DFT results

With r2SCAN+rVV10, we obtain for the (011) facet of C18H5BO2NSClF10 [P-1] a surface formation energy of 0.11 J/m^2.

Calculations on the (11-26) surface of Pb2SeS [R-3m] with r2SCAN+rVV10 yield a surface formation energy of 0.47 J/m^2.

Calculations on the (110) facet of Cu2AgSbTe4 [I-42m] with r2SCAN+rVV10 yield a surface formation energy of 0.40 J/m^2.

Calculations on the (201) facet of ordered MgTe0.25Se0.5S0.25 [P-4m2] with r2SCAN yield a surface formation energy of 0.60 J/m^2.